Calculated properties

DFT-r2SCAN predicts that an Yb2Pb(10-10) slab [P63/mmc, hexagonal] (outermost layer a half layer of Yb, subsurface YbPb) has a surface energy of 0.88 J/m².

r²SCAN+rVV10 gives the (10-11) surface of InGeTe2 [R-3m] (ending in half a plane of In over Te) a surface energy of 0.41 J/m².

DFT-r2SCAN predicts that a Zr6PtSb2(10-10) slab [P-62m, hexagonal] (outermost layer Zr, subsurface Sb) has a surface energy of 1.65 J/m².

r²SCAN+rVV10 gives a TeSeO(10-1) slab [P21/m, monoclinic] (outermost layer Te, subsurface O) a surface energy of 0.27 J/m².

DFT-r2SCAN gives a Mg2NiRh5B2(110) slab [P4/mbm, tetragonal] (outermost layer a half layer of Ni, subsurface MgRh2) a surface energy of 2.04 J/m².

DFT-r2SCAN predicts that a Na2CN2(010) slab [C2/m, monoclinic] (outermost layer Na2CN2, subsurface Na2CN2) has a surface energy of 0.35 J/m².

DFT-r2SCAN predicts that an Y4Co2InGe4(010) slab [C2/m, monoclinic] (outermost layer Y4Co2InGe4, subsurface Y4Co2InGe4) has a surface energy of 1.65 J/m².

DFT-r2SCAN gives a BiSc6S4(001) slab [Cmcm, orthorhombic] (outermost layer a half layer of Sc, subsurface S, Sc, S and Sc) a surface energy of 1.08 J/m².

DFT-r2SCAN predicts that the (110) surface of NpPt [Cmcm] (ending in Pt over Np) has a surface energy of 1.28 J/m².

r²SCAN+rVV10 gives a CsSbS2(100) slab [P21/c, monoclinic] (outermost layer Sb, subsurface S) a surface energy of 0.18 J/m².

DFT-r2SCAN predicts that a TiMoCu(100) slab [P4/nmm, tetragonal] (outermost layer TiMoCu, subsurface TiMoCu) has a surface energy of 2.77 J/m².

DFT-r2SCAN predicts that the (10-3) surface of Ca13Rh2 [P-1] (ending in Ca13Rh2 over Ca13Rh2) has a surface energy of 0.53 J/m².

DFT-r2SCAN gives a KZn(HPO4)(H2PO4)·H2O(110) slab [P-1, triclinic] (outermost layer H (out of HO), subsurface H (out of HO), O (out of HO), K, O (out of HO) and H2PO) a surface energy of 0.29 J/m².

DFT-r2SCAN predicts that a Mg3Ta2O8(110) slab [C2/c, monoclinic] (outermost layer 2 O, subsurface Mg) has a surface energy of 0.88 J/m².

r²SCAN+U gives a CaFe2Sb2(PO4)6(10-14) slab [R-3, rhombohedral] (outermost layer a half layer of O, subsurface 2 O and FeSb) a surface energy of 1.06 J/m².

DFT-r2SCAN gives the (001) surface of Sc3Se2S2 [C2/m] (ending in Se over Sc) a surface energy of 0.48 J/m².

DFT-r2SCAN predicts that an IrO3(0001) slab [P6322, hexagonal] (outermost layer a half layer of O, subsurface Ir) has a surface energy of 1.43 J/m².

r²SCAN+rVV10 gives the (10-11) surface of pilsenite (Bi4Te3) [R-3m] (ending in Te over Bi) a surface energy of 0.54 J/m².

r²SCAN+U gives a CaFeO2Cl(001) slab [C2/m, monoclinic] (outermost layer Cl, subsurface Ca) a surface energy of 0.36 J/m².

r²SCAN+rVV10 gives a K2NaInSb2(110) slab [Cmce, orthorhombic] (outermost layer K, subsurface Sb and In) a surface energy of 0.49 J/m².

DFT-r2SCAN predicts that a Mg6Se5S(111) slab [C2/m, monoclinic] (outermost layer Mg2Se2, subsurface Mg2SeS) has a surface energy of 0.60 J/m².

DFT-r2SCAN gives a B2 YIn(111) slab [Pm-3m, cubic] (outermost layer a half layer of In, subsurface Y) a surface energy of 1.05 J/m².

DFT-r2SCAN predicts that a PtSi(001) slab [P4/nmm, tetragonal] (outermost layer Pt, subsurface Si) has a surface energy of 0.92 J/m².

DFT-r2SCAN gives a Heusler Ni2TiIn(100) slab (outermost layer a half layer of Ni, subsurface TiIn) a surface energy of 2.18 J/m².